DFT results

monoclinic HfO2 (P21/c), La on Hf's site next to Nb on Hf's site, charge +2, spin 1, about C1 symmetry, nucleus: Hf with 7 O at 2.00 to 2.42 Å, 7.44 Å from the atom with the most spin by HSE06 -> ∫(ρ↑ − ρ↓) dV over the atom's Voronoi cell -0.014 electrons, site-projected net spin of s character (PAW sphere) -0.001 electrons, d-orbital spin population in the atom's PAW sphere -0.014 electrons
Cu on In's site near the interface of amorphous HfO2 on amorphous In3GaZn2O8, 0.6 Å into the amorphous In3GaZn2O8 from interface 2, at a site bonded to 6 O by HSE06 (remark: one site in one model; this method missed its lab check) -> A_iso(63Cu) of the atom with the highest spin population, q = -1 -340.7 MHz
gas-phase ligand-exchange reaction Sn(CH3)Cl3 + Al(CH3)3 → Sn(CH3)2Cl2 + Al(CH3)2Cl by ωB97M-V//ωB97X-D3(BJ) (remark: not checked against measurements) -> ΔH‡ (298 K, singlet path, vs. separated reactants) -1.2 kJ/mol
Ga2O3 in the amorphous phase, O atom (bonded to 3 Ga; 3.44 Å from the defect) at an O vacancy (charge 0; the missing O was bonded to 3 Ga; nearest metals Ga at 1.6 Å, Ga at 1.8 Å, Ga at 2.1 Å, Ga at 3.1 Å and Ga at 3.3 Å) by LAK on r2SCAN geometries (remark: such values missed their lab check; a learned potential made the glass) -> NQCC C_Q for ¹⁷O 5.75 MHz